Calculated properties

| Compound | Symmetry | System | Functional | Remark | Result |
|---|---|---|---|---|---|
| B- and P-doped silica glass with B:P:Si = 3:2:14 (simulated as Si28B6P4O75) | - | one HF molecule, energetically preferred site in one glass model, centered 2.58 Å from the nearest atom of the unperturbed network, closest approach H–O at 1.56 Å | PBE0-D3(BJ) on r2SCAN+rVV10 geometries | not checked against measurements; the glass is a bond-switching model; for the intact gas, which may also react with the glass | binding energy of the dissolved species in the host (free gas as zero, negative if bound) -0.78 eV |
| amorphous porous organosilicate (SiCOH) with a 2:3 molar ratio of methyl groups to silicon (Si27C18O45H54 structural model) | - | one CO molecule, energetically preferred site in one glass model, centered 3.03 Å from the nearest atom of the unperturbed network, closest approach O–H at 2.77 Å | r2SCAN+rVV10 | not checked against measurements; the glass is a bond-switching model | binding energy of the dissolved species in the host (free gas as zero, negative if bound) -0.28 eV; E_sol(with ZPE) − E_sol(without ZPE) 0.02 eV |
| ZrN | Fm-3m | interstitial H, most stable site, H next to 4 Zr and 4 N, H taken from H2 gas | r2SCAN+rVV10 on rescaled r2SCAN geometries | not checked against measurements | heat of solution without zero-point correction 1.35 eV; ΔE_sol (with r2SCAN ZPE correction) 1.47 eV |
| amorphous SiCN:H with a hydrogen content of 21 at.% (simulation cell Si46N32C26H28) | - | one CO molecule, energetically preferred site in one glass model, centered 2.65 Å from the nearest atom of the unperturbed network, closest approach C–H at 2.53 Å | r2SCAN+rVV10 | not checked against measurements; the glass is a bond-switching model; for the intact gas, which may also react with the glass | binding energy of the dissolved species in the host (free gas as zero, negative if bound) -0.32 eV; E_sol(with ZPE) − E_sol(without ZPE) 0.02 eV |
| AlNi | #221 | Zn_Al | optB86b-vdW on r2SCAN geometries | not checked against measurements | heat of solution of zinc (references: bulk Zn and bulk Al) 0.79 eV |
| ScAl3 | #221 | Li_Al, Δμi ≤ 0 and vacancy E_f ≥ 0 as the only bounds on the rich limits, no limits from other compounds | PBEsol on r2SCAN geometries | not checked against measurements | Li impurity formation energy in the Al-rich limit, referenced to bulk Li 0.31 eV; Li impurity formation energy in the Sc-rich limit, referenced to bulk Li -0.32 eV |
| extra Ir atom in fluorosilicate glass (SiOF) with 7% F | - | total charge +2, EF halfway between the band edges, sample mean over cells with the metal at each cell's lowest-energy site | DD-PBE0 on r2SCAN geometries | not checked against measurements; the glass is a bond-switching model | incorporation energy relative to an isolated Ir atom -0.01 eV |
| extra Rh atom in fluorosilicate glass (SiOF) with 7% F | - | total charge +2, EF halfway between the band edges, sample mean over cells with the metal at each cell's lowest-energy site | DD-PBE0 on r2SCAN geometries | not checked against measurements; the glass is a bond-switching model | incorporation energy relative to an isolated Rh atom 0.38 eV |